Computed values

Task: estimate the optB88-vdW result for SnNiCu2 (P4/mmm) (remark: without LO-TO splitting).
Answer: top zone-centre optical mode 220 cm^-1

Task: estimate the SevenNet-l3i5 (machine-learned potential) result for CrWV6 (P4/mmm) (remark: without LO-TO splitting).
Answer: top zone-centre optical mode 246 cm^-1

Task: estimate the SevenNet-l3i5 (machine-learned potential) result for AgFe2SbTe4 (I-42m) (remark: not the ground state; doubtful: it relaxed to a cell whose proportions differ from the given one's by over 8%; without LO-TO splitting).
Answer: top zone-centre optical mode 255 cm^-1

Task: estimate the GFN1-xTB (tight binding) result for SnGe9Si2 (P-4m2) (remark: without LO-TO splitting).
Answer: top zone-centre optical mode 313 cm^-1

Task: estimate the r²SCAN result for Al6CrTa (P4/mmm) (remark: doubtful; without LO-TO splitting).
Answer: top zone-centre optical mode 374 cm^-1

Task: estimate the GGA-PBEsol result for hexagonal Li3Sb (P6_3/mmc) (+1.2% (0001) biaxial strain) (remark: without LO-TO splitting).
Answer: top zone-centre optical mode 424 cm^-1

Task: estimate the PET-OMat-S (machine-learned potential) result for Fe3Ni4Co (Cmm2) (remark: without LO-TO splitting).
Answer: top zone-centre optical mode 293 cm^-1

Task: estimate the HSE result for AlAgPdHf (F-43m) (remark: without LO-TO splitting).
Answer: top zone-centre optical mode 222 cm^-1

Task: estimate the GGA-PBEsol result for BiInPd2Zr2 (I-42d) (remark: without LO-TO splitting).
Answer: top zone-centre optical mode 201 cm^-1

Q: What does PET-OMat-S (machine-learned potential) give for GaIr2LaSi (I4mm) (remark: without LO-TO splitting)?
A: The top zone-centre optical mode is 365 cm^-1.

Task: estimate the MACE-MPA-0+D3(BJ) (machine-learned potential) result for C5H3Cl2HgI2P (C2/c) (remark: without LO-TO splitting).
Answer: top zone-centre optical mode 3069 cm^-1

Q: What does HSE give for Zn3CoMg2 (R-3m) (remark: without LO-TO splitting)?
A: The top zone-centre optical mode is 300 cm^-1.

Q: What does rVV10 give for C38H40Cl6N6O2S2 (P-1) (at 2 GPa) (remark: without LO-TO splitting)?
A: The top zone-centre optical mode is 3127 cm^-1.

Q: What does SevenNet-l3i5 (machine-learned potential) give for GaAg2Au2 (Cmcm) (remark: without LO-TO splitting)?
A: The top zone-centre optical mode is 180 cm^-1.

Q: What does PET-OMat-S (machine-learned potential) give for NaCuGa2Te4 (I-42m) (remark: without LO-TO splitting)?
A: The top zone-centre optical mode is 205 cm^-1.

Task: estimate the GGA-PBEsol result for AlHf3As (Cmcm) (remark: without LO-TO splitting).
Answer: top zone-centre optical mode 304 cm^-1

Task: estimate the MACE-MPA-0 (machine-learned potential) result for Mg6O5Se (C2/m) (remark: without LO-TO splitting).
Answer: top zone-centre optical mode 538 cm^-1

Task: estimate the optB88-vdW result for PbAu (P6_3/mmc) (remark: without LO-TO splitting).
Answer: top zone-centre optical mode 126 cm^-1

Task: estimate the r²SCAN result for AgPd2Ba2 (C2/c) (remark: without LO-TO splitting).
Answer: top zone-centre optical mode 135 cm^-1

Q: What does PET-MAD-S 1.6 (machine-learned potential) give for Mg6Si2NF (Fm-3m) (remark: without LO-TO splitting)?
A: The top zone-centre optical mode is 604 cm^-1.

Q: What does HSE give for PtRh3Al4 (Im-3m) (remark: without LO-TO splitting)?
A: The top zone-centre optical mode is 325 cm^-1.

Task: estimate the GGA-PBEsol result for PtFe2Mn3 (P3m1) (remark: not the ground state; doubtful; without LO-TO splitting).
Answer: top zone-centre optical mode 293 cm^-1

Q: What does GGA-PBEsol give for Sc5Co4Ge (P4/mmm) (remark: without LO-TO splitting)?
A: The top zone-centre optical mode is 315 cm^-1.

Q: What does SevenNet-0 (machine-learned potential) give for AlFe7 (Fm-3m) (remark: without LO-TO splitting)?
A: The top zone-centre optical mode is 269 cm^-1.

Task: estimate the MACE-MPA-0 (machine-learned potential) result for Fe2PtNi9 (Cmmm) (remark: without LO-TO splitting).
Answer: top zone-centre optical mode 255 cm^-1

Q: What does PET-OMat-S (machine-learned potential) give for In4Rh3 (R-3m) (remark: without LO-TO splitting)?
A: The top zone-centre optical mode is 179 cm^-1.

Task: estimate the MACE-MPA-0 (machine-learned potential) result for AlIn5P3Sb3 (Amm2) (remark: without LO-TO splitting).
Answer: top zone-centre optical mode 276 cm^-1

Q: What does GGA-PBEsol give for Pb2SrTe3 (Immm) (remark: without LO-TO splitting)?
A: The top zone-centre optical mode is 143 cm^-1.

Task: estimate the r²SCAN result for ZnLiNaTe2 (I-4m2) (remark: without LO-TO splitting).
Answer: top zone-centre optical mode 349 cm^-1

Task: estimate the GGA-PBEsol result for In2MgP2 (P6_3/mmc) (remark: without LO-TO splitting).
Answer: top zone-centre optical mode 286 cm^-1

Task: estimate the PET-MAD-S 1.6 (machine-learned potential) result for Pt5Ge (C2/m) (remark: without LO-TO splitting).
Answer: top zone-centre optical mode 199 cm^-1

Q: What does r²SCAN+D3(BJ) give for beta-KrF2 (P42/mnm) (at 4 GPa) (remark: without LO-TO splitting)?
A: The top zone-centre optical mode is 538 cm^-1.